DFT results

Calculations on the reaction Al(C2H5)(MeCp)* → Al(C2H5)* + (MeCp)* on Al-terminated D023-ZrAl3(110) with rev-vdW-DF2 (remark: this method puts whole depositions too far uphill) yield a ΔE_r (each adsorbed species calculated separately) of -0.24 eV.